Computed values

K5AuCl4 in C2/m, (010) surface, 8.9 Å film
functional: HSE12s+SOC
ionization energy: 4.98 eV